Simulation summary

We ran r2SCAN molecular dynamics on one impact of a neutral 15 eV He atom on bare W(100) (incident along the normal, on a line that passes 0.70 Å from W at the top and 1.57 Å from W 1.5 Å below the top, slab at 0 K, depths below the host's highest atom, negative above it) (remark: one trajectory, not a mean) and found that its net potential-energy increase ΔEp after 16.6 fs is 1.95 eV, its net potential-energy increase ΔEp after 24.4 fs is 0.98 eV, its net potential-energy increase ΔEp after 32 fs is 0.66 eV, its net potential-energy increase ΔEp after 42 fs is 0.41 eV, its net potential-energy increase ΔEp after 49.4 fs is 0.39 eV and its net potential-energy increase ΔEp after 89.4 fs is 0.37 eV. We ran r2SCAN molecular dynamics on the recoil ejection of SiF from the surface of (2×1)-reconstructed Si(100) surface with one Cl per dimer atom, of which 6.8 per nm² are then replaced with F (kick along the outward normal to the group SiF as a whole, which has 3 Si-Si bonds to the surface and whose Si lies 1.51 Å below the highest atom, 1.18 nm² cell at 0 K, one trajectory after a recoil of 8.553 eV) and found that its net potential-energy increase ΔEp after 8.97 fs is 0.99 eV, its net potential-energy increase ΔEp after 18.76 fs is 2.93 eV, its net potential-energy increase ΔEp after 30.52 fs is 4.58 eV, its net potential-energy increase ΔEp after 45.05 fs is 5.27 eV, its net potential-energy increase ΔEp after 60.56 fs is 5.59 eV and its net potential-energy increase ΔEp after 79.95 fs is 6.03 eV. We ran r2SCAN molecular dynamics on one impact of a neutral 6.8 eV Xe atom on pristine platinum (111) surface (incident at 30° from the normal, on a line that passes 0.53 Å from Pt at the top and 0.58 Å from Pt 2.3 Å below the top, slab at 0 K, depths below the host's highest atom, negative above it) (remark: one trajectory, not a mean) and found that its net potential-energy increase ΔEp after 364.2 fs is 1.30 eV.